Relaxed structures from a DFT study of these cases:
- atomic B on the Si-terminated hexagonal MoSi2(10-11) surface; 1.4 B atoms/nm²
- subsurface interstitial B under the Si-terminated hexagonal MoSi2(10-11) surface; 1.4 B atoms/nm²
- inward diffusion of B at the Si-terminated hexagonal MoSi2(10-11) surface; 1.4 B atoms/nm²
- outward diffusion of B at the Si-terminated hexagonal MoSi2(10-11) surface; 1.4 B atoms/nm²
- the transition state for diffusion of B into the Si-terminated hexagonal MoSi2(10-11) surface; 1.4 B atoms/nm²

They can include metastable forms, forms that only their symmetry keeps from distorting, and reference structures, such as a clean host or a free molecule. Many lattices were held, and may come from another functional. Learned potentials proposed many of the starting structures, and made any amorphous part.

A slab (1 B, 18 Mo and 40 Si atoms), relaxed in rev-vdW-DF2 with the first 18 atoms held:
59
Lattice="8.0505 0 0 -2.6412 8.8361 0 0 0 23.8" pbc="T T F"
Si 4.406 2.539 5.5
Si 6.859 3.272 5.518
Si 3.085 6.957 5.5
Si 5.538 7.69 5.518
Si 1.932 0.578 6.096
Si 0.611 4.996 6.096
Mo 4.406 0.114 6.648
Si 6.879 0.835 6.639
Mo 3.085 4.532 6.648
Si 5.559 5.253 6.639
Mo 0.622 2.592 7.217
Mo -0.699 7.01 7.217
Si 3.085 2.107 7.795
Mo 5.548 2.862 7.786
Si 1.764 6.525 7.795
Mo 4.228 7.28 7.786
Si 0.632 0.189 8.338
Si -0.689 4.607 8.338
Si 5.504 0.475 8.89
Si 1.744 4.174 8.867
Si 4.176 4.892 8.893
Si 0.428 8.594 8.869
Si 7.31 2.184 9.503
Si 5.982 6.596 9.501
Si 4.205 2.444 10.04
Si 2.891 6.857 10.04
Mo 1.724 1.714 10.077
Mo 0.402 6.137 10.076
Mo 5.979 4.213 10.62
Mo 4.659 8.624 10.632
Mo 4.185 0.047 11.177
Si 0.399 3.702 11.218
Mo 2.856 4.458 11.161
Si -0.932 8.119 11.202
Si 5.977 1.777 11.746
Si 4.65 6.207 11.766
Si -0.963 5.754 12.349
Si 0.354 1.34 12.358
Si 2.819 2.095 12.377
Si 1.5 6.524 12.358
Si 4.592 3.81 12.947
Si 3.33 8.243 12.998
Mo -0.996 3.333 13.399
Si 0.216 8.503 13.434
Si 1.48 4.067 13.527
Mo -2.248 7.728 13.462
Mo 4.685 1.381 14.047
Mo 3.263 5.793 13.993
Mo 1.48 1.685 14.555
Mo 0.127 6.083 14.568
Si 7.147 0.87 14.844
Si 5.637 5.164 14.841
Si 3.312 3.4 15.149
Si 1.902 7.795 15.146
Si 0.17 3.618 15.736
Si 4.442 7.39 15.729
Si 5.845 2.96 15.809
B -1.734 6.76 15.765
Si -0.659 8.362 15.797

A slab (1 B, 18 Mo and 40 Si atoms), relaxed in rev-vdW-DF2 with the first 18 atoms held:
59
Lattice="8.0505 0 0 -2.6412 8.8361 0 0 0 23.8" pbc="T T F"
Si 4.406 2.539 5.5
Si 6.859 3.272 5.518
Si 3.085 6.957 5.5
Si 5.538 7.69 5.518
Si 1.932 0.578 6.096
Si 0.611 4.996 6.096
Mo 4.406 0.114 6.648
Si 6.879 0.835 6.639
Mo 3.085 4.532 6.648
Si 5.559 5.253 6.639
Mo 0.622 2.592 7.217
Mo -0.699 7.01 7.217
Si 3.085 2.107 7.795
Mo 5.548 2.862 7.786
Si 1.764 6.525 7.795
Mo 4.228 7.28 7.786
Si 0.632 0.189 8.338
Si -0.689 4.607 8.338
Si 5.495 0.477 8.898
Si 1.747 4.175 8.864
Si 4.177 4.896 8.89
Si 0.423 8.595 8.876
Si 7.309 2.18 9.501
Si 5.993 6.607 9.497
Si 4.201 2.443 10.046
Si 2.88 6.866 10.041
Mo 1.726 1.719 10.076
Mo 0.41 6.143 10.075
Mo 5.984 4.209 10.601
Mo 4.661 8.623 10.621
Mo 4.17 0.057 11.193
Si 0.402 3.707 11.222
Mo 2.851 4.45 11.163
Si -0.923 8.13 11.254
Si 5.968 1.769 11.75
Si 4.645 6.193 11.712
Si 0.351 1.344 12.341
Si -0.949 5.774 12.313
Si 2.798 2.074 12.399
Si 1.462 6.537 12.379
Si 4.583 3.775 12.963
Si 3.265 8.224 13.03
Mo -0.996 3.336 13.37
Mo 5.708 7.707 13.416
Si 1.486 4.052 13.571
Si 0.176 8.5 13.622
Mo 3.298 5.759 13.928
Mo 4.673 1.402 14.102
Mo 1.39 1.679 14.593
Si 5.836 5.338 14.561
Mo 0.136 6.1 14.561
Si 7.09 0.955 14.682
Si 2.065 7.726 15.247
Si 3.234 3.331 15.272
Si 5.754 3.131 15.776
Si 0.075 3.687 15.767
Si -1.258 8.065 15.754
B 4.375 4.897 15.901
Si 4.357 6.975 16.024

A slab (1 B, 18 Mo and 40 Si atoms), relaxed in rev-vdW-DF2 with the first 18 atoms held:
59
Lattice="8.0505 0 0 -2.6412 8.8361 0 0 0 23.8" pbc="T T F"
Si 4.406 2.539 5.5
Si 6.859 3.272 5.518
Si 3.085 6.957 5.5
Si 5.538 7.69 5.518
Si 1.932 0.578 6.096
Si 0.611 4.996 6.096
Mo 4.406 0.114 6.648
Si 6.879 0.835 6.639
Mo 3.085 4.532 6.648
Si 5.559 5.253 6.639
Mo 0.622 2.592 7.217
Mo -0.699 7.01 7.217
Si 3.085 2.107 7.795
Mo 5.548 2.862 7.786
Si 1.764 6.525 7.795
Mo 4.228 7.28 7.786
Si 0.632 0.189 8.338
Si -0.689 4.607 8.338
Si 5.499 0.479 8.892
Si 1.745 4.173 8.875
Si 4.179 4.896 8.893
Si 0.428 8.592 8.872
Si 7.312 2.185 9.501
Si 5.989 6.601 9.501
Si 4.203 2.444 10.043
Si 2.887 6.862 10.043
Mo 1.728 1.716 10.075
Mo 0.407 6.134 10.077
Mo 5.975 4.211 10.614
Mo 4.661 8.629 10.604
Mo 4.185 0.043 11.179
Si 0.397 3.705 11.232
Mo 2.856 4.458 11.185
Si -0.916 8.125 11.211
Si 5.969 1.785 11.718
Si 4.646 6.198 11.739
Si 0.36 1.34 12.346
Si -0.971 5.763 12.345
Si 2.823 2.104 12.375
Si 1.498 6.511 12.379
Si 4.603 3.832 13.042
Si 3.301 8.253 13.004
Mo 7.056 3.305 13.399
Mo -2.3 7.754 13.37
Si 0.173 8.475 13.529
Si 1.467 4.07 13.576
Mo 3.308 5.78 14.031
Mo 4.63 1.373 14.059
Mo 1.51 1.694 14.595
Mo 0.124 6.072 14.556
B 3.141 3.479 14.672
Si 7.119 0.976 14.775
Si 5.776 5.335 14.847
Si 1.973 7.744 15.15
Si 4.494 7.474 15.711
Si -1.206 8.007 15.74
Si 5.769 3.096 15.845
Si 0.103 3.595 15.795
Si 3.522 2.241 16.241

A slab (1 B, 18 Mo and 40 Si atoms), relaxed in rev-vdW-DF2 with the first 18 atoms held:
59
Lattice="8.0505 0 0 -2.6412 8.8361 0 0 0 23.8" pbc="T T F"
Si 4.406 2.539 5.5
Si 6.859 3.272 5.518
Si 3.085 6.957 5.5
Si 5.538 7.69 5.518
Si 1.932 0.578 6.096
Si 0.611 4.996 6.096
Mo 4.406 0.114 6.648
Si 6.879 0.835 6.639
Mo 3.085 4.532 6.648
Si 5.559 5.253 6.639
Mo 0.622 2.592 7.217
Mo -0.699 7.01 7.217
Si 3.085 2.107 7.795
Mo 5.548 2.862 7.786
Si 1.764 6.525 7.795
Mo 4.228 7.28 7.786
Si 0.632 0.189 8.338
Si -0.689 4.607 8.338
Si 5.497 0.481 8.885
Si 1.746 4.171 8.879
Si 4.183 4.886 8.89
Si 0.423 8.594 8.86
Si 7.311 2.187 9.508
Si 5.992 6.596 9.497
Si 4.209 2.445 10.046
Si 2.891 6.842 10.023
Mo 1.726 1.718 10.085
Mo 0.411 6.139 10.081
Mo 5.99 4.211 10.621
Mo 4.649 8.625 10.618
Mo 4.16 0.053 11.162
Si 0.41 3.703 11.231
Mo 2.872 4.462 11.198
Si -0.932 8.123 11.213
Si 4.67 6.177 11.75
Si 5.975 1.796 11.757
Si -0.972 5.772 12.347
Si 0.364 1.339 12.376
Si 2.84 2.1 12.395
Si 1.488 6.489 12.382
Si 3.298 8.187 12.718
Si 4.616 3.826 13.04
Mo -0.962 3.328 13.411
Mo -2.296 7.743 13.42
Si 0.196 8.501 13.482
Si 1.544 4.089 13.551
Mo 4.681 1.351 14.077
Mo 3.357 5.852 14.067
Mo 1.498 1.694 14.581
Mo 0.153 6.1 14.552
B 3.645 8.326 14.654
Si 5.848 5.256 14.794
Si 7.176 1.282 15.089
Si 3.315 3.375 15.21
Si 1.715 7.866 15.318
Si -1.115 8.166 15.69
Si 0.196 3.692 15.761
Si 5.783 3.06 15.887
Si 4.757 7.212 15.931

A slab (1 B, 18 Mo and 40 Si atoms), relaxed in rev-vdW-DF2 with the first 18 atoms held:
59
Lattice="8.0505 0 0 -2.6412 8.8361 0 0 0 23.8" pbc="T T F"
Si 4.406 2.539 5.5
Si 6.859 3.272 5.518
Si 3.085 6.957 5.5
Si 5.538 7.69 5.518
Si 1.932 0.578 6.096
Si 0.611 4.996 6.096
Mo 4.406 0.114 6.648
Si 6.879 0.835 6.639
Mo 3.085 4.532 6.648
Si 5.559 5.253 6.639
Mo 0.622 2.592 7.217
Mo -0.699 7.01 7.217
Si 3.085 2.107 7.795
Mo 5.548 2.862 7.786
Si 1.764 6.525 7.795
Mo 4.228 7.28 7.786
Si 0.632 0.189 8.338
Si -0.689 4.607 8.338
Si 5.513 0.48 8.894
Si 1.744 4.189 8.876
Si 4.179 4.876 8.891
Si 0.457 8.594 8.855
Si 7.327 2.191 9.501
Si 5.997 6.568 9.466
Si 2.909 6.865 10.014
Mo 1.752 1.717 10.086
Si 4.234 2.414 10.055
Mo 0.414 6.168 10.095
Mo 6 4.197 10.591
Mo 4.663 8.634 10.614
Si -0.988 8.227 10.981
Mo 4.221 0.004 11.221
Si 0.431 3.708 11.229
Mo 2.9 4.468 11.21
Si 4.668 6.222 11.739
Si 6 1.773 11.752
Si 1.849 6.466 12.348
Si 0.4 1.335 12.367
Si 2.872 2.074 12.409
Si -1.141 5.569 12.432
B 0.007 7.232 12.381
Si 4.643 3.815 13.079
Si 3.388 8.301 13.08
Mo -0.939 3.308 13.398
Mo -2.209 7.725 13.385
Si 1.555 4.068 13.55
Si 0.249 8.59 13.904
Mo 4.716 1.402 14.102
Mo 3.399 5.798 14.123
Mo 0.196 6.112 14.513
Mo 1.505 1.683 14.583
Si 7.173 0.945 14.9
Si 5.865 5.323 14.892
Si 3.304 3.377 15.233
Si 2.055 7.742 15.272
Si 5.893 3.077 15.815
Si 0.195 3.667 15.755
Si 4.575 7.5 15.752
Si -1.155 7.977 15.848

A slab (1 B, 18 Mo and 40 Si atoms), relaxed in rev-vdW-DF2 with the first 18 atoms held:
59
Lattice="8.0505 0 0 -2.6412 8.8361 0 0 0 23.8" pbc="T T F"
Si 4.406 2.539 5.5
Si 6.859 3.272 5.518
Si 3.085 6.957 5.5
Si 5.538 7.69 5.518
Si 1.932 0.578 6.096
Si 0.611 4.996 6.096
Mo 4.406 0.114 6.648
Si 6.879 0.835 6.639
Mo 3.085 4.532 6.648
Si 5.559 5.253 6.639
Mo 0.622 2.592 7.217
Mo -0.699 7.01 7.217
Si 3.085 2.107 7.795
Mo 5.548 2.862 7.786
Si 1.764 6.525 7.795
Mo 4.228 7.28 7.786
Si 0.632 0.189 8.338
Si -0.689 4.607 8.338
Si 5.523 0.483 8.898
Si 1.74 4.191 8.876
Si 4.165 4.856 8.895
Si 0.445 8.598 8.885
Si 6.001 6.506 9.245
Si 7.327 2.19 9.504
Si 2.889 6.885 10.028
Mo 1.757 1.719 10.086
Si 4.245 2.462 10.054
Mo 0.431 6.144 10.128
Mo 6.028 4.263 10.601
Mo 4.701 8.615 10.633
Mo 4.271 0.072 11.205
Si 0.453 3.695 11.222
Mo 2.897 4.449 11.186
B -1.795 6.705 11.196
Si -0.761 8.415 11.339
Si 6.023 1.815 11.741
Si 4.412 6.245 11.858
Si 0.387 1.375 12.379
Si 2.889 2.136 12.42
Si 1.568 6.571 12.428
Si -0.728 5.609 12.48
Si 4.679 3.864 13.048
Si 3.367 8.317 13.084
Mo -0.924 3.339 13.399
Mo -2.214 7.762 13.352
Si 1.57 4.075 13.592
Si 0.251 8.508 13.648
Mo 4.706 1.409 14.088
Mo 3.379 5.823 14.09
Mo 1.518 1.675 14.58
Mo 0.217 6.108 14.62
Si 7.178 0.956 14.872
Si 5.858 5.365 14.854
Si 3.347 3.363 15.207
Si 2.041 7.811 15.238
Si 5.899 3.095 15.789
Si 0.209 3.619 15.789
Si 4.585 7.507 15.753
Si -1.132 8.056 15.78

A slab (1 B, 18 Mo and 40 Si atoms), relaxed in rev-vdW-DF2 with the first 18 atoms held:
59
Lattice="8.0505 0 0 -2.6412 8.8361 0 0 0 23.8" pbc="T T F"
Si 4.406 2.539 5.5
Si 6.859 3.272 5.518
Si 3.085 6.957 5.5
Si 5.538 7.69 5.518
Si 1.932 0.578 6.096
Si 0.611 4.996 6.096
Mo 4.406 0.114 6.648
Si 6.879 0.835 6.639
Mo 3.085 4.532 6.648
Si 5.559 5.253 6.639
Mo 0.622 2.592 7.217
Mo -0.699 7.01 7.217
Si 3.085 2.107 7.795
Mo 5.548 2.862 7.786
Si 1.764 6.525 7.795
Mo 4.228 7.28 7.786
Si 0.632 0.189 8.338
Si -0.689 4.607 8.338
Si 5.5 0.476 8.895
Si 1.751 4.173 8.873
Si 4.178 4.899 8.889
Si 0.428 8.593 8.878
Si 7.313 2.179 9.497
Si 6.001 6.604 9.482
Si 4.21 2.439 10.047
Si 2.887 6.87 10.045
Mo 1.734 1.718 10.077
Mo 0.424 6.145 10.077
Mo 5.986 4.208 10.578
Mo 4.664 8.631 10.628
Mo 4.185 0.042 11.211
Si 0.407 3.708 11.205
Mo 2.869 4.465 11.195
Si -0.925 8.125 11.218
Si 4.656 6.194 11.699
Si 5.972 1.789 11.755
Si 0.348 1.353 12.331
Si -0.921 5.774 12.286
Si 2.818 2.086 12.381
Si 1.53 6.51 12.413
Si 4.605 3.796 13.009
Si 3.293 8.26 13.049
Mo -0.998 3.394 13.371
Mo 5.733 7.663 13.416
Si 1.499 4.085 13.537
Si 0.196 8.483 13.524
B 5.801 5.342 13.932
Mo 4.654 1.386 14.103
Mo 3.409 5.775 14.06
Mo 1.451 1.666 14.532
Mo 0.032 6.051 14.586
Si 7.131 0.913 14.831
Si 3.26 3.379 15.179
Si 1.9 7.727 15.237
Si 5.853 3.029 15.75
Si 0.15 3.59 15.744
Si -1.12 8.125 15.704
Si 4.363 7.494 15.826
Si 5.709 5.513 15.944

A slab (1 B, 18 Mo and 40 Si atoms), relaxed in rev-vdW-DF2 with the first 18 atoms held:
59
Lattice="8.0505 0 0 -2.6412 8.8361 0 0 0 23.8" pbc="T T F"
Si 4.406 2.539 5.5
Si 6.859 3.272 5.518
Si 3.085 6.957 5.5
Si 5.538 7.69 5.518
Si 1.932 0.578 6.096
Si 0.611 4.996 6.096
Mo 4.406 0.114 6.648
Si 6.879 0.835 6.639
Mo 3.085 4.532 6.648
Si 5.559 5.253 6.639
Mo 0.622 2.592 7.217
Mo -0.699 7.01 7.217
Si 3.085 2.107 7.795
Mo 5.548 2.862 7.786
Si 1.764 6.525 7.795
Mo 4.228 7.28 7.786
Si 0.632 0.189 8.338
Si -0.689 4.607 8.338
Si 5.498 0.476 8.894
Si 1.75 4.175 8.87
Si 4.182 4.897 8.888
Si 0.427 8.594 8.869
Si 7.308 2.178 9.5
Si 5.993 6.604 9.499
Si 4.213 2.441 10.043
Si 2.886 6.866 10.039
Mo 1.731 1.722 10.077
Mo 0.408 6.135 10.077
Mo 5.981 4.206 10.614
Mo 4.665 8.633 10.617
Mo 4.179 0.038 11.178
Si 0.39 3.702 11.201
Mo 2.867 4.462 11.182
Si -0.922 8.127 11.22
Si 4.646 6.207 11.717
Si 5.963 1.784 11.763
Si -0.958 5.758 12.338
Si 0.339 1.356 12.355
Si 2.819 2.085 12.371
Si 1.501 6.527 12.375
Si 4.628 3.825 13
Si 3.289 8.252 13.024
Mo -0.975 3.355 13.419
Si 1.54 4.049 13.447
Mo -2.31 7.731 13.391
Si 0.183 8.453 13.539
Mo 4.607 1.368 14.024
Mo 3.297 5.793 14.04
Mo 1.463 1.649 14.551
Mo 0.16 6.046 14.574
Si 5.656 5.522 14.665
Si 7.119 0.881 14.875
Si 3.3 3.364 15.168
Si 1.943 7.776 15.192
B -1.257 4.335 15.648
Si 0.569 3.685 15.68
Si -1.178 8.043 15.744
Si 4.453 7.502 15.818
Si 5.744 2.718 15.862

A slab (1 B, 18 Mo and 40 Si atoms), relaxed in rev-vdW-DF2 with the first 18 atoms held:
59
Lattice="8.0505 0 0 -2.6412 8.8361 0 0 0 23.8" pbc="T T F"
Si 4.406 2.539 5.5
Si 6.859 3.272 5.518
Si 3.085 6.957 5.5
Si 5.538 7.69 5.518
Si 1.932 0.578 6.096
Si 0.611 4.996 6.096
Mo 4.406 0.114 6.648
Si 6.879 0.835 6.639
Mo 3.085 4.532 6.648
Si 5.559 5.253 6.639
Mo 0.622 2.592 7.217
Mo -0.699 7.01 7.217
Si 3.085 2.107 7.795
Mo 5.548 2.862 7.786
Si 1.764 6.525 7.795
Mo 4.228 7.28 7.786
Si 0.632 0.189 8.338
Si -0.689 4.607 8.338
Si 5.49 0.473 8.898
Si 1.75 4.174 8.868
Si 4.181 4.905 8.894
Si 0.418 8.589 8.875
Si 7.302 2.178 9.497
Si 5.999 6.623 9.522
Si 4.196 2.45 10.043
Mo 1.725 1.716 10.066
Mo 0.407 6.135 10.079
Si 2.879 6.855 10.052
Mo 5.973 4.21 10.602
Mo 4.665 8.623 10.615
Mo 4.179 0.048 11.165
Si 0.391 3.712 11.195
Mo 2.85 4.457 11.175
Si -0.871 8.136 11.33
Si 5.945 1.779 11.733
Si 4.631 6.202 11.73
Si 0.327 1.354 12.311
Si -0.996 5.747 12.333
Si 2.795 2.022 12.369
Si 1.424 6.58 12.413
Si 4.571 3.825 13.012
Si 3.287 8.25 12.987
Mo 7.041 3.322 13.365
Mo -2.298 7.727 13.394
Si 1.489 4.019 13.485
B 0.036 8.502 13.629
Mo 4.563 1.351 14.034
Mo 3.25 5.823 14.025
Mo 1.426 1.602 14.503
Mo 0.117 6.047 14.572
Si 7.071 0.876 14.791
Si 5.724 5.369 14.792
Si 1.731 7.887 14.988
Si 3.248 3.319 15.216
Si 5.767 3.102 15.733
Si 0.083 3.454 15.707
Si -1.143 8.07 15.684
Si 4.464 7.46 15.782
Si 1.99 5.185 16.295

A slab (1 B, 18 Mo and 40 Si atoms), relaxed in rev-vdW-DF2 with the first 18 atoms held:
59
Lattice="8.0505 0 0 -2.6412 8.8361 0 0 0 23.8" pbc="T T F"
Si 4.406 2.539 5.5
Si 6.859 3.272 5.518
Si 3.085 6.957 5.5
Si 5.538 7.69 5.518
Si 1.932 0.578 6.096
Si 0.611 4.996 6.096
Mo 4.406 0.114 6.648
Si 6.879 0.835 6.639
Mo 3.085 4.532 6.648
Si 5.559 5.253 6.639
Mo 0.622 2.592 7.217
Mo -0.699 7.01 7.217
Si 3.085 2.107 7.795
Mo 5.548 2.862 7.786
Si 1.764 6.525 7.795
Mo 4.228 7.28 7.786
Si 0.632 0.189 8.338
Si -0.689 4.607 8.338
Si 5.489 0.471 8.9
Si 1.749 4.174 8.869
Si 4.181 4.905 8.895
Si 0.415 8.589 8.872
Si 7.299 2.178 9.498
Si 6 6.627 9.528
Si 4.195 2.45 10.043
Si 2.879 6.854 10.05
Mo 1.721 1.716 10.067
Mo 0.404 6.13 10.079
Mo 5.972 4.21 10.605
Mo 4.667 8.623 10.615
Mo 4.188 0.049 11.141
Si 0.388 3.709 11.198
Mo 2.846 4.454 11.179
Si -0.868 8.138 11.335
Si 5.943 1.78 11.732
Si 4.627 6.2 11.732
Si 0.326 1.349 12.317
Si -1 5.752 12.336
Si 2.795 2.005 12.371
Si 1.415 6.584 12.414
Si 4.565 3.817 13.01
Si 3.27 8.25 12.979
Mo 7.037 3.321 13.37
Mo -2.311 7.729 13.4
Si 1.48 4.016 13.487
B -0.026 8.476 13.842
Mo 4.549 1.348 14.05
Mo 3.24 5.814 14.029
Mo 1.422 1.594 14.519
Mo 0.106 6.057 14.584
Si 7.06 0.877 14.791
Si 5.713 5.366 14.79
Si 1.76 7.869 14.997
Si 3.236 3.328 15.205
Si 5.755 3.104 15.731
Si 0.067 3.443 15.716
Si -1.203 8.043 15.744
Si 4.435 7.467 15.776
Si 1.956 5.165 16.321

A slab (1 B, 18 Mo and 40 Si atoms), relaxed in rev-vdW-DF2 with the first 18 atoms held:
59
Lattice="8.0505 0 0 -2.6412 8.8361 0 0 0 23.8" pbc="T T F"
Si 4.406 2.539 5.5
Si 6.859 3.272 5.518
Si 3.085 6.957 5.5
Si 5.538 7.69 5.518
Si 1.932 0.578 6.096
Si 0.611 4.996 6.096
Mo 4.406 0.114 6.648
Si 6.879 0.835 6.639
Mo 3.085 4.532 6.648
Si 5.559 5.253 6.639
Mo 0.622 2.592 7.217
Mo -0.699 7.01 7.217
Si 3.085 2.107 7.795
Mo 5.548 2.862 7.786
Si 1.764 6.525 7.795
Mo 4.228 7.28 7.786
Si 0.632 0.189 8.338
Si -0.689 4.607 8.338
Si 5.499 0.467 8.895
Si 1.748 4.178 8.863
Si 4.18 4.902 8.889
Si 0.422 8.591 8.878
Si 7.309 2.179 9.496
Si 5.994 6.616 9.511
Si 4.205 2.441 10.033
Si 2.884 6.863 10.041
Mo 1.725 1.712 10.075
Mo 0.405 6.142 10.084
Mo 5.98 4.208 10.607
Mo 4.662 8.622 10.643
Mo 4.177 0.037 11.177
Si 0.398 3.701 11.196
Mo 2.856 4.46 11.151
Si -0.921 8.138 11.283
Si 5.971 1.778 11.736
Si 4.651 6.216 11.727
Si -0.971 5.762 12.328
Si 0.339 1.331 12.35
Si 2.79 2.068 12.368
Si 1.493 6.517 12.389
Si 4.597 3.783 12.904
Si 3.277 8.25 13.076
Mo -0.98 3.357 13.38
Si 1.476 4.041 13.478
Mo -2.282 7.703 13.493
Si 0.459 8.443 13.632
Mo 4.67 1.499 13.992
Mo 3.282 5.734 13.984
Mo 1.454 1.64 14.541
Mo 0.087 6.068 14.595
Si 5.686 5.224 14.684
Si 7.072 0.961 14.848
Si 3.276 3.361 15.109
B -0.796 8.365 15.169
Si 0.162 3.542 15.71
Si 4.121 7.532 15.704
Si 5.819 3.078 15.777
Si 2.066 6.43 16.046
Si -1.677 7.017 16.249
